Calculated properties

DFT (r2SCAN) predicts that Au₂OsRu₃Sc₆ in No. 107 has a density of electronic states g(E) within roughly 0.4 eV on either side of the Fermi level of 0.397 states/eV per atom, a maximum zone-centre phonon frequency ω_max of the modelled cell of 321.4 cm⁻¹ and a mixing enthalpy with respect to P4/mmm Sc₃Ru₂Au and P4/mmm Sc₃Os₂Au of -1.523 meV per atom.

DFT (r2SCAN) predicts that Nb2Mo2V3CrC4 in I4mm has a density of electronic states g(E) within roughly 0.4 eV on either side of the Fermi level of 0.561 states/eV per atom, a maximum zone-centre phonon frequency ω_max of the modelled cell of 702.4 cm⁻¹ and a mixing enthalpy with respect to P4mm NbMoCr₂C₂ and P4mm NbMoV₂C₂ of -14.55 meV per atom.

MGGAC gives NiPt3 in R-3m a density of electronic states g(E) within roughly 0.4 eV on either side of the Fermi level of 1.138 states/eV per atom, a spin polarization ratio near the Fermi energy of -40.75 % and a maximum site-projected spin moment of 0.982 Bohr magnetons.

HISS predicts that Mg2Hg4TeSSe4 in C2/m has a density of electronic states g(E) within roughly 0.4 eV on either side of the Fermi level of 0.210 states/eV per atom.

TM gives GeHf₂ in No. 140 a density of electronic states g(E) within roughly 0.4 eV on either side of the Fermi level of 0.419 states/eV per atom.

DFT (LDA) predicts that zirconium monoboride (ZrB) in No. 63 has a density of electronic states g(E) within roughly 0.4 eV on either side of the Fermi level of 0.666 states/eV per atom.

DFT-PBEsol gives Au₉NiPt₂ in No. 12 (+3% equibiaxial strain in (001)) a density of electronic states g(E) within roughly 0.4 eV on either side of the Fermi level of 0.576 states/eV per atom, a strain energy per atom of 16.72 meV per atom and a mean in-plane normal stress in the tension-positive convention of 5.129 GPa.

vdW-DF-cx+U predicts that Mg2TaO3 in P-3m1 has a density of electronic states g(E) within roughly 0.4 eV on either side of the Fermi level of 0.136 states/eV per atom.